Within r2SCAN meta-GGA, SnGe4Si7 (P3m1, no. 156) is found to have a formation energy of 0.06 eV/atom.

Within GGA-PBEsol, Mg2Zn2S3Te (R3m) is found to have a formation energy of -0.88 eV/atom.

Within HSE06 hybrid DFT, ordered Ti1.5Hf1.5C2 (P3m1, no. 156) is found to have a formation energy of -0.81 eV/atom.

Sr12Ag2InGa (Cmmm, no. 65) was studied in GGA-PBEsol, where its formation energy equals -0.16 eV/atom.

Within r2SCAN meta-GGA, Hf3NbN4 (Fmmm, no. 69) is found to have a formation energy of -1.81 eV/atom.

LuMn4FeAl7 (Imm2, no. 44) was studied in GGA-PBE, where its formation energy equals -0.32 eV/atom.

Within HSE06 hybrid DFT, Ca4As2ClI (R-3m) is found to have a formation energy of -1.68 eV/atom.

Ta5Sb (P-62m, no. 189) was studied in DFT-LDA, where its formation energy equals 0.21 eV/atom.

TiRuPd2Si5 (P3m1) was studied in WC (remark: doubtful: it includes the strain energy of another functional's geometry), where its formation energy equals -0.39 eV/atom.

PdCoNi4 (Pmmm, no. 47) was studied in SCAN+rVV10 (remark: doubtful: it includes the strain energy of another functional's geometry), where its formation energy equals 0.02 eV/atom.

Sc2Bi2Sb2Te9 (Cm, no. 8) was studied in optB88-vdW (remark: doubtful: it includes the strain energy of another functional's geometry), where its formation energy equals -0.54 eV/atom.

Pt2NiSn (P4/mmm) was studied in RPA@r²SCAN, where its formation energy equals -0.42 eV/atom.

CO2 (carbon dioxide) (Pbcn, no. 60) was studied in r²SCAN+D3(BJ), where its formation energy equals -1.39 eV/atom.

Within r2SCAN meta-GGA, BaPtO3 (barium platinate) (P6322, no. 182) is found to have a formation energy of -1.69 eV/atom.

Ba2LaIrO6 (C2/m, no. 12) was studied in BEEF-vdW (remark: doubtful: it includes the strain energy of another functional's geometry), where its formation energy equals -2.38 eV/atom.

Rb2TeCl4Br2 (I4/mmm, no. 139) was studied in WC (remark: doubtful: it includes the strain energy of another functional's geometry), where its formation energy equals -1.29 eV/atom.

Within BLYP, Lu2O (P-3m1, no. 164) is found to have a formation energy of -1.85 eV/atom.

BaAg2Ga (R-3m, no. 166) was studied in r²SCAN+D3(BJ) (remark: doubtful: it includes the strain energy of another functional's geometry), where its formation energy equals -0.24 eV/atom.

Within MACE-MPA-0 (machine-learned potential), ZrTiTa2Si4Ge4 (Pmm2, no. 25) is found to have a formation energy of -0.34 eV/atom.

Within vdW-DF-C09, Mo2Nb2CN (P3m1, no. 156) (remark: doubtful: it includes the strain energy of another functional's geometry) is found to have a formation energy of -0.56 eV/atom.

Within rSCAN, MnN2Se2 (P-3m1, no. 164) (remark: doubtful: it includes the strain energy of another functional's geometry) is found to have a formation energy of -0.39 eV/atom.

Sc3CdIr4Rh4Al4 (P-43m, no. 215) was studied in SevenNet-0 (machine-learned potential), where its formation energy equals -0.92 eV/atom.

Within revTPSS, MgCd2Sn2Se5 (R-3m, no. 166) (remark: doubtful: it includes the strain energy of another functional's geometry) is found to have a formation energy of -0.65 eV/atom.

MgAg4As2 (R-3m, no. 166) was studied in LAK (remark: doubtful: it includes the strain energy of another functional's geometry), where its formation energy equals 0.02 eV/atom.

Within vdW-DF-cx, WTa2S2Te4 (P3m1, no. 156) (remark: doubtful: it includes the strain energy of another functional's geometry) is found to have a formation energy of -0.38 eV/atom.

Within GGA-PBEsol, CaLaLiIn (P-43m, no. 215) is found to have a formation energy of -0.28 eV/atom.

MoNb2Si3Ge3 (C2, no. 5) was studied in SevenNet-l3i5 (machine-learned potential), where its formation energy equals -0.36 eV/atom.

Al2Si2TeSe (P2/m, no. 10) was studied in rev-vdW-DF2, where its formation energy equals -0.38 eV/atom.

Within rVV10, C6H5FN2O2 (P21/c) is found to have a formation energy of -0.25 eV/atom.

MgZn3S3Te (P3m1, no. 156) was studied in GGA-PBEsol, where its formation energy equals -0.80 eV/atom.

Within TPSS, δ-Ni2Al3 (remark: doubtful: it includes the strain energy of another functional's geometry) is found to have a formation energy of -0.58 eV/atom. Measurements on Ni2Al3 (P-3m1) find a formation enthalpy of -282.4 kJ/mol (hexagonal, 298 K).

Ti3VS6 (R-3, no. 148) was studied in MACE-MPA-0 (machine-learned potential), where its formation energy equals -1.33 eV/atom.